DFT results

Within DFT (PBEsol), the band of the Ge-O stretch of OH bonded to Ge (one mode per cell) at the reacting site before the step Ge-O-H* + Hf(NMe2)4 → Ge-O-Hf(NMe2)3* + HNMe2 (earlier: GeCl4 binds at O-H and loses Cl as HCl, then H2O replaces the grafted group's Cl with OH, releasing HCl (three times)) on α-cristobalite SiO₂(101) slab bearing 4.9 single silanols (≡Si-OH) per square nanometer of surface (1.6 nm² per periodic cell) (remark: not checked against measurements; rough, from few k-points) is found to have an infrared intensity (per cell, summed over both in-plane directions) of 57 km/mol.